NiAs-type chromium arsenide [#194]
functional: DFT-r2SCAN
remark: doubtful
average Fermi velocity: 4.884 10⁵ m/s

Co2FeIn [P4/mmm]
functional: DFT-r2SCAN
average Fermi velocity: 5.162 10⁵ m/s
maximum local spin moment: 3.008 μ_B

orthorhombic selenium [#55]
functional: revPBE+D3(BJ)
remark: doubtful
average Fermi velocity: 11.74 10⁵ m/s

tetragonal nickel(II) selenide [#131], +3% axial strain along [001] at fixed cross-section
functional: DFT-r2SCAN
average Fermi velocity: 1.485 10⁵ m/s
E_strain: 9.603 meV atom⁻¹
uniaxial stress σ (positive in tension): 5.486 GPa

tetragonal NiCu2 intermetallic [#139], in the PtCu2 lattice
functional: DFT-PBEsol
average Fermi velocity: 4.199 10⁵ m/s
unscreened plasma energy averaged over polarisation directions: 5.361 eV
intraband plasma frequency ω_p (E ∥ ab): 5.369 eV
c-axis Drude plasma frequency: 5.345 eV
ρ × λ (directional average): 8.517 10⁻¹⁶ Ω m²
ρλ figure of merit for basal-plane transport: 7.969 10⁻¹⁶ Ω m²

tetragonal FeCoMnNi intermetallic [#99], in the FeCoPtNi lattice
functional: DFT (LDA)
remark: doubtful
average Fermi velocity: 2.125 10⁵ m/s

cubic ordered Mg0.75Hg0.25 [#221]
functional: DFT-r2SCAN
remark: doubtful
average Fermi velocity: 10.65 10⁵ m/s

tetragonal Co2NiMn intermetallic [#139]
functional: DFT-PBE
average Fermi velocity: 2.129 10⁵ m/s
maximum local spin moment: 2.926 μ_B

cubic magnesium metal [#229]
functional: AM05
remark: doubtful
average Fermi velocity: 11.32 10⁵ m/s

Mn2SSe [P-6m2], at 15 GPa
functional: DFT-PBEsol
average Fermi velocity: 2.536 10⁵ m/s
maximum local spin moment: 2.116 μ_B

hexagonal ordered Hf0.5Zr0.5N [#187], +3.6% axial strain along [0001] at fixed cross-section
functional: vdW-DF-C09
remark: doubtful
average Fermi velocity: 5.602 10⁵ m/s

rhombohedral CdAl intermetallic [#166]
functional: DFT-r2SCAN
remark: doubtful
average Fermi velocity: 15.65 10⁵ m/s

tetragonal silver bismuth selenide [#123]
functional: rSCAN
remark: doubtful
average Fermi velocity: 3.556 10⁵ m/s

cubic gold [#229]
functional: DFT-PBE
average Fermi velocity: 14.11 10⁵ m/s

cubic Au3Cd intermetallic [#221]
functional: optB88-vdW
remark: doubtful
average Fermi velocity: 11.82 10⁵ m/s

Nb2AsP [Imm2], +2% biaxial strain in the (100) plane
functional: DFT-PBEsol
remark: doubtful: the k-mesh, or the interpolation on it, may be too coarse
average Fermi velocity: 3.493 10⁵ m/s

tetragonal NbRu intermetallic [#123], external pressure of 20 GPa
functional: DFT-PBE
average Fermi velocity: 5.020 10⁵ m/s

L1₁-ordered PtCu
functional: DFT-PBEsol
average Fermi velocity: 7.506 10⁵ m/s

AgCuAl2 [P2/m], +2.4% biaxial strain in the (001) plane
functional: rev-vdW-DF2
average Fermi velocity: 9.321 10⁵ m/s
E_strain: 5.638 meV atom⁻¹
average in-plane normal stress (+ tensile, − compressive): 2.385 GPa

NiAg [P4/mmm], on the lattice of NiCu
functional: DFT (LDA)
average Fermi velocity: 3.893 10⁵ m/s
maximum local spin moment: 0.000 μ_B

L12 PdAu3 [Pm-3m]
functional: r2SCAN+rVV10
average Fermi velocity: 9.108 10⁵ m/s

L12-ordered Cu3Ag, (001) biaxial strain, ε_∥ = +2%, ε_⊥ = 0
functional: DFT-PBEsol
remark: doubtful
average Fermi velocity: 8.514 10⁵ m/s

AuCu3-type YIn3 [Pm-3m]
functional: DFT (LDA)
remark: doubtful
average Fermi velocity: 6.406 10⁵ m/s

CrB-type CaSi [Cmcm], at 4 GPa
functional: DFT-PBEsol
remark: doubtful
average Fermi velocity: 3.406 10⁵ m/s

B3 hafnium mononitride
functional: DFT-PBEsol
remark: doubtful
average Fermi velocity: 7.456 10⁵ m/s

WC-type VN [P-6m2]
functional: PW91
average Fermi velocity: 2.425 10⁵ m/s

cubic Ti3Hg intermetallic [#221]
functional: DFT-r2SCAN
remark: doubtful
average Fermi velocity: 2.476 10⁵ m/s

Mo [Fm-3m]
functional: DFT-PBE
average Fermi velocity: 5.310 10⁵ m/s

tetragonal molybdenum vanadium nitride (MoVN2) [#123]
functional: DFT-PBE
average Fermi velocity: 4.336 10⁵ m/s

HfTiN2 [P-6m2]
functional: DFT-PBE
remark: doubtful
average Fermi velocity: 4.226 10⁵ m/s

Ru2PtNi [P3m1], -1.5% biaxial strain in the (0001) plane
functional: optB88-vdW
average Fermi velocity: 3.141 10⁵ m/s
E_strain: 9.744 meV atom⁻¹
average in-plane normal stress (+ tensile, − compressive): -7.827 GPa

hexagonal ordered Hf0.5Zr0.5 [#187], external pressure of 4.5 GPa
functional: DFT-PBEsol
remark: doubtful
average Fermi velocity: 3.058 10⁵ m/s